HSE06 hybrid DFT run on As2Te2Se in R-3m finished: theoretical direct gap E_g^dir = 0.90 eV, theoretical electronic band gap E_g with SOC included = 0.63 eV, theoretical direct gap E_g,dir with spin-orbit coupling included = 0.67 eV; vs measured: As2Te2Se (amorphous): optical gap = 1.2 eV (absorption gap extrapolated to 0 K)
r2SCAN meta-GGA run on CaAg2Ge in Cmc21 finished: bare Drude plasma energy = 3.22 eV, minimum unscreened ħω_p over polarizations = 3.06 eV, energy of the lowest plasmon mode = 11.80 eV, localized surface plasmon resonance quality factor −ε_1/ε_2 at 633 nm = 0.04, fraction of incident sunlight absorbed by an opaque specimen = 46 %, T_vis of a 10 nm film = 22 %
r2SCAN meta-GGA run on Sr6Au2In in Immm finished: Au 5d orbital occupancy per atom = 9.9, normalized first moment of the occupied Au 5d projected density of states about E_F = -4.69 eV, In 5s orbital occupancy per atom = 1.7, normalized first moment of the occupied In 5s projected density of states about E_F = -4.90 eV, In 5p orbital occupancy per atom = 3.6, normalized first moment of the occupied In 5p projected density of states about E_F = -0.84 eV
r2SCAN meta-GGA run on LaCu5P3 in Cmcm finished: La 5d orbital occupancy per atom = 2.2, normalized first moment of the occupied La 5d projected density of states about E_F = -3.52 eV, La 4f orbital occupancy per atom = 0.3, normalized first moment of the occupied La 4f projected density of states about E_F = -1.77 eV, Cu 3d orbital occupancy per atom = 9.7, normalized first moment of the occupied Cu 3d projected density of states about E_F = -3.58 eV
r2SCAN meta-GGA run on Nb3Mn2Ru in P4/mmm finished: ratio of absorption cross-section to particle volume for a small sphere suspended in water at wavelengths of 400 to 700 nm = 7.4 μm²/μm³, ratio of absorption cross-section to particle volume for a small sphere suspended in water at wavelengths of 700 to 1350 nm = 3.3 μm²/μm³
r2SCAN meta-GGA run on CsC8 (cesium graphite) in P6222 finished: single-crystal elastic constant C11 = 594 GPa, single-crystal elastic constant C12 = 84.7 GPa, single-crystal elastic constant C13 = 1.3 GPa, single-crystal elastic constant C33 = 58.0 GPa, single-crystal elastic constant C44 = 4.5 GPa; vs measured: C44 = 3.07 GPa (stage-1, 295 K, from TA phonon dispersion slope, inelastic neutron scattering)
r2SCAN meta-GGA run on Y3RuIn in Fmmm finished: In 5p orbital occupancy per atom = 2.5, normalized first moment of the occupied In 5p projected density of states about E_F = -2.02 eV
r²SCAN+rVV10 run on CdBiSb in C2 finished: Cd 4d orbital occupancy per atom = 10, normalized first moment of the occupied Cd 4d projected density of states about E_F = -9.24 eV, Bi 6s orbital occupancy per atom = 1.9, normalized first moment of the occupied Bi 6s projected density of states about E_F = -10.96 eV, Bi 6p orbital occupancy per atom = 3.4, normalized first moment of the occupied Bi 6p projected density of states about E_F = -2.63 eV